Calculated properties

PBEsol predicts that the hcp Ru(0001) / melt-quenched TaN (thickness ≈ 10 Å) / hcp Ru(0001) trilayer (energetically most favorable of 3 small supercell samples, bottom-to-top layer order, in-plane alignment with close-packed rows parallel) (remark: the same calculation in r2SCAN missed its lab check; a learned potential made the glass) has a minimum rigid work of separation over all cuts of 4.86 J/m², a relaxed work of separation at the weakest unrelaxed cut of 3.47 J/m², an unrelaxed W_ad, lower Ru/TaN of 4.98 J/m² and a W_sep (rigid), TaN to upper Ru of 5.82 J/m². HSE06-D3(BJ)//r2SCAN+rVV10 predicts that the etch step (*Si)2(*SiH)SnF + HF(g) → (*Si)(*SiH)SnF2 + *SiH (HF breaking the Sn-Si back bond; Sn in place of the reacting Si atom) on Si(100)-(2×1):H with one H per dimer atom (1.18 nm² surface cell) (remark: its k-points omit Γ, so the gap may be too wide) has a calculated band gap of the thin slab before the reaction step, including surface states of 2.04 eV, a vacuum-referenced highest occupied eigenvalue of the slab prior to the step of -5.84 eV, a vacuum-aligned LUMO level of the starting slab of -3.80 eV, a calculated electronic band gap of the thin slab in the transition structure, with surface states included of 1.97 eV and a calculated E_g of the thin slab with adsorbed products, surface states included of 2.18 eV. RPBE//rev-vdW-DF2 predicts that the elementary step H₂* + F* → HF* + H* on Mo₃Si(110) with Si termination has an activation energy relative to the separately adsorbed reactants of 1.28 eV. r2SCAN gives gallium at the zinc position (Ga_{Zn}) in wurtzite ZnO in P6₃mc (charge +1, atom: O with 1 Ga at 1.87 Å and 3 Zn at 2.03 to 2.04 Å, 1.9 Å from the defect) a ground-state partial charge on oxygen from Bader analysis of -1.29 e and a shift in the QTAIM atomic charge of O from its value in the defect-free crystal of -0.02 e.